First-principles data

transition-state theory on r²SCAN+rVV10 (no better than guessing on published processes) run on pair of bare Co(0001) and, as its reference, amorphous SiO2 with 4.1 OH/nm², initial uptake of HfCl4 after the inhibitor ethanol (100 Pa; a layer with a one-molecule gap in each cell wherever it stays), precursor partial pressure 10 Pa (remark: this method missed its lab check on sticking probabilities; first steps on ideal surfaces, not a film's selectivity; one patch of a glass that a learned potential made; the slab has a lower form; this approach missed its lab check on selectivity; uptake on Co(0001) is rough) finished: base-10 logarithm of the uptake rate on Co(0001) relative to SiO2 at 250 °C = -4.6